DFT results

| Crystal | Space group | Case | Theory | Remark | E − E(Cm order, 25% unlike pairs) [meV/atom] |
|---|---|---|---|---|---|
| Sn3Ge5S8 | Cm | Cm order with 38% unlike pairs | r2SCAN | doubtful: it includes the strain energy of another functional's geometry | 0.897 |